amorphous Si3N4 with 4.3 NH2 and 4.3 NH per nm², bis(2,4-dimethylpentadienyl)ruthenium adsorbed on a full inhibitor layer of acetic acid (bound by AcOH + NH2* → C2H3O2* + NH3; 4.3 per nm²), less one molecule per cell,, 1.16 nm² cell, gas at 10 Pa by transition-state theory on r2SCAN+rVV10 (remark: not checked against measurements; one patch of a glass that a learned potential made; the slab has a lower form; with estimated vibrations) → log10 of the equilibrium fractional coverage by the intact molecule, ignoring reactions (250 °C) -7.3